First-principles data

amorphous SiO2 with 4.1 OH per nm², reaction O-SiHMe(OEt)* + H2O → O-SiHMe(OH)* + EtOH (co-reactant's ligand exchange; following O-H* + SiHMe(OEt)2 → O-SiHMe(OEt)* + EtOH; the grafted Si is bonded to one O of the surface), 1.45 nm² cell by r2SCAN+rVV10 (remark: one patch of a glass that a learned potential made) -> d(Si–O) at the TS (bond formed) 1.83 Å, TS bond distance H-O, shorter of the two bonds formed in the reaction 1.26 Å, distance between H and O at the transition state, the longer of two bonds the reaction forms 1.49 Å, R(O-H) in the transition-state geometry, shorter of the two bonds broken 1.03 Å, R(O-H) in the transition-state geometry, longer of the two bonds broken 1.15 Å, TS bond length of the Si–O bond that is cleaved 1.84 Å